Computed values

Calculations on ordered SrZr0.5Ti0.5O3 [P4/m] with PBEsol (remark: doubtful: the cell and its end members may not have kept one structure) yield a ΔE_mix vs. P4/mbm SrTiO3 and P4/mbm SrZrO3 of 23.39 meV atom⁻¹.